Crystal; Space group; Case; Theory; Result
TiTa3Co8; No. 156; +1.5% uniaxial strain along [0001]; MACE-MPA-0 (machine-learned potential); "elastic strain energy 1.718 meV atom⁻¹; uniaxial tensile stress (negative in compression) 2.908 GPa"
rhombohedral rubidium germanium iodide; No. 160; +3% biaxial strain in the (10-10) plane; PET-MAD-S 1.6 (machine-learned potential); "elastic strain energy 3.705 meV atom⁻¹; ⟨σ∥⟩ (tension positive) 0.428 GPa"
AuCu3Sn4; P2/m; -1.5% uniaxial strain along [100]; PBEsol; "elastic strain energy 2.113 meV atom⁻¹; uniaxial tensile stress (negative in compression) -2.259 GPa"
Ge2Si; No. 156; -1.5% uniaxial strain along [11-20]; PET-MAD-S 1.6 (machine-learned potential); "elastic strain energy 1.987 meV atom⁻¹; uniaxial tensile stress (negative in compression) -1.889 GPa"
2H-copper scandium oxide; No. 194; -3% biaxial strain in the (0001) plane, other dimensions held; rigid-ion Morse (force field); "elastic strain energy 22.97 meV atom⁻¹; ⟨σ∥⟩ (tension positive) -10.35 GPa"
Li2TaNbO6; No. 148; -2.4% uniaxial strain along [0001]; PBEsol; "elastic strain energy 4.261 meV atom⁻¹; uniaxial tensile stress (negative in compression) -5.113 GPa"
K2PbSnO3; C2; +2% biaxial strain in the (001) plane, other dimensions held; PBEsol; "elastic strain energy 2.288 meV atom⁻¹; ⟨σ∥⟩ (tension positive) 1.054 GPa"
rock-salt cadmium telluride; No. 225; -4.5% biaxial strain in the (001) plane; MACE-MPA-0 (machine-learned potential); "elastic strain energy 37.15 meV atom⁻¹; ⟨σ∥⟩ (tension positive) -5.149 GPa"
wurtzite boron nitride; -; +3% biaxial strain in the (0001) plane, other dimensions held; PBE; "elastic strain energy 32.48 meV atom⁻¹; ⟨σ∥⟩ (tension positive) 27.37 GPa"
3C-silicon carbide; -; +1% uniaxial strain along [001]; MACE-MPA-0 (machine-learned potential); "elastic strain energy 0.807 meV atom⁻¹; uniaxial tensile stress (negative in compression) 2.460 GPa"
3R-tungsten disulfide; No. 160; -4.5% biaxial strain in the (0001) plane, other dimensions held; PET-OMAD-S+D3(BJ) (machine-learned potential); "elastic strain energy 78.51 meV atom⁻¹; ⟨σ∥⟩ (tension positive) -18.55 GPa"
AgO4I; No. 121; -0.5% biaxial strain in the (001) plane; PBE+D3(BJ); "elastic strain energy 0.237 meV atom⁻¹; ⟨σ∥⟩ (tension positive) -0.346 GPa"